Ca₄Bi₃SbSe₈F₄ in I4mm, No. 107 by optB88-vdW (remark: doubtful: it includes the strain energy of another functional's geometry) → excess enthalpy over a mechanical mixture of P4/nmm CaBiSe₂F and P4/nmm CaSbSe₂F 0.634 meV atom⁻¹